First-principles data

- platinum adatom on aluminum (111): transition-state theory on RPBE with r²SCAN+rVV10's prefactor (remark: the same calculation in r2SCAN+rVV10 missed its lab check on barriers; only a scale, as the barrier is under 3 kT) adatom hop rate per path along the easy diffusion direction at 250 °C 2.6e+11 s⁻¹, adatom hop rate per path along the easy diffusion direction at 400 °C 4.2e+11 s⁻¹